DFT results

| Compound | Symmetry | Case | Functional | Remark | Result |
|---|---|---|---|---|---|
| first transition state in the aqueous cleavage of the Si-H bond of Si(SiH3)3-H (a cluster model of silicon) by water | - | 3 further explicit waters, in pure water, associative path; at this point: Si-O forms and 2 H transfers | B3LYP-D4/C-PCM | - | distance between the central Si and the leaving H 1.495 Å; abs(ν_imag) 323 cm-1; r(Si–O, forming) 1.920 Å; ∠(incoming group···central atom–leaving group) 85 ° |
| a 2-atom Pt cluster on bare cubic TaN(100), distorted | - | lowest form found, unreacted with the surface | DFT (PBEsol) | the same calculation in r2SCAN+rVV10 missed its lab check; rests on an intact structure that is metastable against reacting with the surface; the program warned about an electronic state; a soft, vacancy-free slab, unlike the real crystal | mean adsorption energy per atom relative to free atoms (positive = exothermic) 5.46 eV |
| beta-Si3N4 | - | silicon-site aluminum, charge 0, spin 1/2, about Cs symmetry, nucleus: Si with 4 N at 1.73 to 1.74 Å, 3.36 Å from the atom with the most spin, mean of 4 alike | DD-PBE0 on HSE06 geometries | the isotropic part lacks core polarization | isotropic ²⁹Si hyperfine parameter A_iso 4.81 MHz; A_dip(²⁹Si) (A∥ = A_iso + 2A_dip) -0.49 MHz |
| the gas-phase ion-pair formation e⁻ + LaH2(NH2) → LaH(NH2)⁺ + H⁻ + e⁻ | - | - | ωB97M-V//ωB97X-D3(BJ) | not checked against measurements | thermochemical threshold at 0 K 7.37 eV |
| bare Cu(111) substrate | - | ordered monolayer of the phosphonic acid C11H26NO3P (R-PO(OH)2 → RPO3H* + ½ H2, R = 11-aminoundecyl), 4.55 molecules per nm², 1 per cell | rev-vdW-DF2 | this kind of calculation missed its lab check | adlayer thickness from the outermost atom of the uncoated surface to that of the adsorbates, disregarding hydrogen 14.8 Å |
| fragmentation of gaseous Ir(SiH3)(CO)4 into Ir(CO)4 and SiH3⁻ upon electron capture | - | - | r²SCAN-D4//ωB97X-D3(BJ) | not checked against measurements | thermochemical threshold at 0 K 1.45 eV |
| non-crystalline Al2O3 carrying 7.2 OH per nm² of surface | - | Al atom (bonded to O and 2 C, and to O of the surface) of intact adsorbed AlMe2(OiPr), coverage 0.90 per nm² | HSE06 ΔSCF on r²SCAN+rVV10 geometries | not checked against measurements; one small patch, and a learned potential made the glass; the surface is metastable, as it has a lower form; a bond of the surface opens | Al 2p3/2 core-level binding energy shift ΔE_B referenced to Al bonded to O and 2 C in the free Al(CH3)2(OiPr) molecule -0.85 eV |
| amorphous InGaZnO_x (In/Ga/Zn molar ratio 1/3/2) | - | O atom (bonded to 1 In, 2 Ga and 1 Zn; to 2 Ga and 1 Zn without the defect; 2.41 Å from the defect) at an O vacancy holding one H (charge -1; as H on metal; the missing O was bonded to 2 In, 1 Ga and 1 Zn; nearest metals In at 2.0 Å, In at 2.2 Å, Ga at 2.2 Å, Zn at 2.3 Å and Ga at 3.5 Å) | r2SCAN meta-GGA | such values missed their lab check; a learned potential made the glass; metals trap two of the electrons, and in HSE06 such forms are almost never as stable as charge +1 | NQCC C_Q for ¹⁷O -3.09 MHz; asymmetry η_Q of the quadrupole coupling tensor 0.50 |
| CH3CCH* → CH3CC* + H* on Ru(10-11) | - | - | r²SCAN+rVV10//rev-vdW-DF2 | the same calculation in rev-vdW-DF2 missed its lab check | reaction barrier measured from the adsorbed reactant 0.48 eV; TS energy vs. gas-phase reactant -3.15 eV |
| amorphous InGaZnO4 (cooled at 270 K/ps) | - | In atom (neighbours O at 2.00, 2.12, 2.13 and 2.18 Å; H at 1.93 Å; nearest metal Ga at 3.08 Å; 1.93 Å from the defect) at an O vacancy holding one H (charge 0; as H on metal; the missing O was bonded to 2 In and 1 Zn; nearest metals In at 1.8 Å, In at 2.0 Å, In at 2.6 Å, Ga at 3.2 Å and Ga at 3.3 Å) | LAK on r²SCAN geometries | a learned potential made the glass; this form is never the stable one in HSE06 | s-channel spin population in the atom's projector augmented-wave sphere 0.005 electrons; spin-up minus spin-down p occupancy of the atom's PAW sphere 0.008 electrons; on-site d spin population (PAW sphere) 0.002 electrons |
| CH3NCCH2_ads → CH2CNCH2_ads + H_ads on silicon-terminated CoSi2(111) | - | - | r²SCAN+rVV10//rev-vdW-DF2 | not checked against measurements | Δ_rE for separately adsorbed species 1.04 eV |
| adsorbed NbBr2 + adsorbed H → adsorbed NbBr + adsorbed HBr on Si-terminated NbSi2(10-12) | - | - | r²SCAN+rVV10//rev-vdW-DF2 | this method puts whole depositions too far uphill; the surface itself rearranges | Δ_rE for separately adsorbed species 1.79 eV |
| one Ir adatom on free-standing monolayer 1H-MoS2 with two S vacancies, one per face at the closest possible separation, under 2% biaxial tensile strain | - | - | rev-vdW-DF2 on r²SCAN+rVV10 geometries | not checked against measurements; leaving the opening costs more | penetration barrier through the sheet from the landing site 0.75 eV |
| Ru(0001) (clean) vs. a-TiO2 (4.1 OH nm⁻²) | - | initial uptake of tricarbonyl(trimethylenemethane)ruthenium after the inhibitor trimethoxy(propyl)silane (100 Pa; a layer with a one-molecule gap in each cell wherever it stays), precursor at 10 Pa | transition-state theory on optB88-vdW//r²SCAN+rVV10 (no better than guessing on published processes) | r2SCAN+rVV10 missed its lab check on sticking probabilities; first steps on ideal surfaces, not a film's selectivity; one patch of a glass that a learned potential made; this approach missed its lab check on selectivity; uptake on Ru(0001) may be too high | lg of the substrate-to-substrate uptake rate ratio, Ru(0001) divided by TiO2, T = 150 °C 8.4 |
| Ge_2Si≡Ge• near SiO2 on relaxed Si0.25Ge0.75(001) | - | 0.5 Å into the Si0.25Ge0.75 from interface 2, total charge +1, reaction: Ge-H + H on an anion → bare Ge + H2 | HSE06 + transition-state theory with a kT/h prefactor | one path at one site in one model; this method missed its lab check | lg(k_f/s⁻¹), ZPE-corrected, at 125 °C 8.8; lg(k_f/s⁻¹), ZPE-corrected, at 400 °C 10.7; log10(k_reverse [s⁻¹]) at 125 °C, incl. ZPE 9.0; log10(k_reverse [s⁻¹]) at 400 °C, incl. ZPE 10.8 |
| NbPSe | Immm, orthorhombic | r2SCAN structure, axes a < b < c | LAK + Boltzmann transport with a constant mean free path | not checked against measurements | orbital contribution to the transverse MR ratio (3-axis avg., B·λ = 100 T·nm) 1.7 %; orbital contribution to the transverse MR ratio (3-axis avg., B·λ = 1000 T·nm) 53 %; longitudinal orbital magnetoresistance Δρ/ρ at Bℓ = 100 T nm, averaged over three axes 0.28 %; longitudinal orbital magnetoresistance Δρ/ρ at Bℓ = 1000 T nm, averaged over three axes 6.8 % |
| amorphous In-Zn-O with In:Zn = 2:1 | - | O atom (bonded to 3 In and 1 Zn; 3.75 Å from the defect) at interstitial H (charge -1; as H on metal; nearest metals In at 1.8 Å, In at 1.9 Å, Zn at 2.9 Å, In at 3.0 Å and Zn at 3.4 Å) | r2SCAN meta-GGA | such values missed their lab check; a learned potential made the glass; usually not the lowest form at this charge | NQCC C_Q for ¹⁷O 3.33 MHz; asymmetry η_Q of the quadrupole coupling tensor 0.61 |
| aqueous reaction Si(NH2)2(OH)-NHSiH3 + HF + HCl (Si–N cleavage, silicon nitride cluster model) | - | 3 further explicit waters, etchant at 1 mol/L, its parts already together, associative path | ωB97M-V/SMD//B3LYP-D4 | this method missed its lab check | electronic energy of the fourth transition state relative to the separated reactants (2 H transfers) -154.1 kJ/mol; electronic energy of INT4 (adduct) relative to the separated reactants -231.8 kJ mol⁻¹; TS5 electronic energy for the Si–N scission step referenced to the reactants at infinite separation -195.2 kJ mol⁻¹; ΔE_elec of the product complex vs. separated reactants -226.7 kJ mol⁻¹ |
| gaseous Mn(OH)(CO)3 | - | name: tricarbonyl(hydroxo)manganese | ωB97M-V//ωB97X-D3(BJ) | not checked against measurements; the double hybrid and the other functionals disagree | vertical ionization potential 8.69 eV; vertical electron affinity EA_v 0.81 eV; adiabatic electron affinity E_ea 1.34 eV; anion VDE 1.86 eV |
| 4H-SiC | - | oxygen in an interstitial position neighboring hydrogen in an interstitial position, 4H polytype, charge -1, Cs symmetry, atom: the defect's O, with 1 C and 1 Si as neighbours | r2SCAN meta-GGA | the structure may be metastable in r2SCAN | C-O-Si angle 140 ° |
| gas-phase reaction between SiH2Cl2 and SiCl2 yielding the insertion product SiHCl2SiHCl2 | - | - | transition-state theory with Eckart tunneling on PBE0-D3(BJ)//ωB97X-D3(BJ) | the same calculation in ωB97M-V missed its lab check on rates; may be far slower at low pressure | log₁₀ of the rate coefficient in cm³ molecule⁻¹ s⁻¹ at 100 °C in the high-pressure limit -21.2; log₁₀ of the rate coefficient in cm³ molecule⁻¹ s⁻¹ at 200 °C in the high-pressure limit -19.8; log₁₀ of the rate coefficient in cm³ molecule⁻¹ s⁻¹ at 300 °C in the high-pressure limit -18.8; log₁₀ of the rate coefficient in cm³ molecule⁻¹ s⁻¹ at 400 °C in the high-pressure limit -18.1 |
| (0001) face of alpha-quartz SiO2 bearing 9.7 fluorine atoms per square nanometer | - | etch step (*O)2SiF2 + HCl(g) → (*O)SiClF2 + *OH (HCl breaking the Si-O back bond), 1.44 nm² cell | r²SCAN+rVV10 | one edge is a state of the slab's back | energy of the highest occupied state of the initial slab, referenced to vacuum -9.36 eV; lowest unoccupied level of the slab relative to the vacuum level before reaction -2.79 eV |
| bare monoclinic HfO2(001) | - | N atom (bonded to 2 C, and to Hf of the surface) of intact adsorbed pyridine, coverage 0.95 per nm² | PBEsol ΔSCF on r²SCAN+rVV10 geometries | its lab check passed, but had no case like this; the surface is metastable, as it has a lower form; a bond of the surface opens | E_B(N 1s) (adsorbate-free surface E_vac = 0, calibrated to one experimental line) 405.81 eV |
| amorphous Ga-Zn oxide (Ga:Zn = 1:2) | - | Ga atom (bonded to 4 O at 1.81 to 1.87 Å), defect-free, quenched sample 1 | HSE06 on r²SCAN geometries | such values missed their lab check; a learned potential made the glass | NQCC C_Q for Ga-71 -10.1 MHz |